DFT results

Formula	System	Functional	Remark	Result
(100)-oriented TiO2/SnO2 superlattice in the rutile structure	5 and 1 cation planes in turn, stress-free, space group P2/m, the ideal rutile cell's axes, single domain at 0 K and fixed strain	LDA	the same calculation in r2SCAN+rVV10 missed its lab check; the rutile cell can't hold a distortion that may lower it; functionals disagree on whether it's polar; undoped rutile TiO2 comes out much too soft	out-of-plane dielectric constant between fields of ±1 MV/cm 55.5; induced dipole moment per unit volume perpendicular to the layers at 1 MV/cm 4.82 μC cm⁻²; energy-storage density W at E = 1 MV/cm (E ⊥ layers) 2.42 J/cm³
perovskite (CaTiO3)_8 containing 1 substitutional Hf at Ti positions	stress-free, space group P1, pseudocubic axes a ≤ b ≤ c, single domain at 0 K and fixed strain	PBEsol	the same calculation in r2SCAN+rVV10 missed its lab check; functionals disagree on how polar it is; the cell is polar, so this may be a frozen ferroelectric's response; r2SCAN+rVV10 overestimates undoped CaTiO3's permittivity	secant permittivity along a between ±1 MV/cm 174; induced polarization P_ind (1 MV/cm, E ∥ a, stiffer sense) 14.88 μC cm⁻²; stored energy density at 1 MV/cm along a (stiffer field polarity) 5.68 J/cm³; electric-field-induced polarisation at 1 MV/cm along the softer of the ±a directions 15.84 μC cm⁻²; a-axis stored energy density U at 1 MV/cm for the softer polarity 5.64 J/cm³
perovskite SrSnO3	(110) film at 0% biaxial strain, space group P-1, pseudocubic axes a ≤ b, single domain at 0 K and fixed strain	PBEsol	not checked against measurements; functionals give different space groups	relative permittivity normal to the film between −1 and +1 MV/cm 17.4; through-thickness polarization induced by a 1 MV/cm field 1.45 μC cm⁻²; out-of-plane W_st at 1 MV/cm 0.72 J/cm³
rutile TiO2 with 2 Sc for Ti and 1 O vacancy in 12 formula units	lowest arrangement found, stress-free, space group Pm, the ideal rutile cell's axes a ≤ b, single domain at 0 K and fixed strain	r2SCAN+rVV10 with PBEsol's Born charges and ε∞	this method missed its lab check; the rutile cell can't hold a distortion that may lower it; seems to include a switch that may be irreversible; the cell is polar, so this may be a frozen ferroelectric's response; undoped rutile TiO2 comes out much too soft	differential permittivity along c averaged over fields from −1 to +1 MV/cm 150; field-induced polarization at 1 MV/cm along c (stiffer field polarity) 5.79 μC cm⁻²; stored energy density at 1 MV/cm along c (stiffer field polarity) 2.77 J/cm³; polarization change ΔP from 0 to 1 MV/cm along the softer of the ±c directions 20.53 μC cm⁻²; stored energy density W at E = 1 MV/cm (E ∥ c, softer sense) 9.31 J/cm³
(111) SrTiO3/CaHfO3 perovskite SL	1 and 1 cation planes in turn, stress-free, space group Pc, pseudocubic axes a ≤ b ≤ c, single domain at 0 K and fixed strain	r2SCAN+rVV10 with PBEsol's Born charges and ε∞	this method missed its lab check; the cell is polar, so this may be a frozen ferroelectric's response; omits the quantum motion that keeps real SrTiO3 non-polar	out-of-plane dielectric constant between fields of ±1 MV/cm 45.9; polarization induced by 1 MV/cm (normal to the layers, in the stiffer sense) 3.91 μC/cm²; energy density stored at 1 MV/cm (normal to the layers, in the stiffer sense) 1.95 J/cm³; polarization induced by 1 MV/cm (normal to the layers, in the softer sense) 4.05 μC/cm²; energy density stored at 1 MV/cm (normal to the layers, in the softer sense) 2.02 J/cm³
(La, Al) co-substituted perovskite SrTiO3 (1 La on Sr sites and 1 Al on Ti sites per 4 formula units)	lowest arrangement found, (110) film at +2% biaxial strain, space group P1, pseudocubic axes a ≤ b, single domain at 0 K and fixed strain	PBEsol	the same calculation in r2SCAN+rVV10 missed its lab check; functionals disagree on how polar it is; for one orientation of the dopants; seems to include a switch that may be irreversible; the cell is polar, so this may be a frozen ferroelectric's response; omits the quantum motion that keeps real SrTiO3 non-polar	relative permittivity normal to the film between −1 and +1 MV/cm 144; electric-field-induced polarisation at 1 MV/cm along the stiffer of the two film-normal directions 7.89 μC cm⁻²; stored energy density at an out-of-plane field of 1 MV/cm in the stiffer direction 3.86 J/cm³
anatase TiO2 with 1 La for Ti and 1 F for O in 8 formula units	lowest arrangement found, stress-free, space group Cm, the ideal anatase cell's axes a ≤ b, single domain at 0 K and fixed strain	LDA	the same calculation in r2SCAN+rVV10 missed its lab check; functionals give different space groups; the cell is polar, so this may be a frozen ferroelectric's response	relative permittivity ε_r in the b direction from the D–E chord between ±1 MV/cm 74.0; induced dipole moment per unit volume along b in a 1 MV/cm field 6.47 μC cm⁻²; stored energy density at 1 MV/cm along the b axis 3.05 J/cm³
perovskite SrTiO3 with 1 Ga and 1 Nb both substituting for Ti per 8 formula units	lowest arrangement found, stress-free, space group P1, pseudocubic axes a ≤ b ≤ c, single domain at 0 K and fixed strain	PBEsol	the same calculation in r2SCAN+rVV10 missed its lab check; seems to include a switch that may be irreversible; the cell is polar, so this may be a frozen ferroelectric's response; omits the quantum motion that keeps real SrTiO3 non-polar	differential permittivity along c averaged over fields from −1 to +1 MV/cm 196; field-induced polarization at 1 MV/cm along c (stiffer field polarity) 10.78 μC cm⁻²; stored energy density at 1 MV/cm along c (stiffer field polarity) 4.23 J/cm³; polarization change ΔP from 0 to 1 MV/cm along the softer of the ±c directions 23.71 μC cm⁻²; stored energy density W at E = 1 MV/cm (E ∥ c, softer sense) 4.94 J/cm³